DFT results

tetragonal ZrGeO4 (I41/a, tetragonal); DFT-r2SCAN; mass per unit volume 6.02 g cm⁻³; ΔE vs. competing phases -15 meV atom⁻¹; energy of cohesion 6.29 eV per atom
monoclinic Sb2AsO8P (P21/m, monoclinic); DFT-r2SCAN; average effective mass of the heavier carrier 1.22 m_0; ⟨m*⟩(heavier carrier)/⟨m*⟩(lighter carrier) 1.03
tetragonal SnAlCu2Li4 (P-4m2, tetragonal); DFT-r2SCAN; heat of formation -0.25 eV per atom
orthorhombic TiPrO2N (P212121, orthorhombic); r²SCAN+rVV10; mass per unit volume 6.44 g cm⁻³; ΔE vs. competing phases -33 meV atom⁻¹
2H-NbLiS2; r²SCAN+D4; mass per unit volume 4.34 g cm⁻³; ΔE vs. competing phases -66 meV atom⁻¹
tetragonal Ag4Pt4Sc (I4/mmm, tetragonal); DFT-PBE; mass per unit volume 13.78 g cm⁻³; ΔE vs. competing phases 157 meV atom⁻¹; energy of cohesion 4.36 eV per atom; DOS at E_F 0.36 per eV per atom
orthorhombic GeAsP (Pmc21, orthorhombic); optB86b-vdW; mass per unit volume 4.19 g cm⁻³
orthorhombic TaMg2N3 (Immm, orthorhombic); DFT-r2SCAN; mass per unit volume 7.31 g cm⁻³; ΔE vs. competing phases 25 meV atom⁻¹; energy of cohesion 5.59 eV per atom